{"compound": "GeSi4C5", "space_group": "I-4", "method": "AM05", "remark": "doubtful: it includes the strain energy of another functional's geometry", "formation energy from the elements [eV per atom]": -0.12}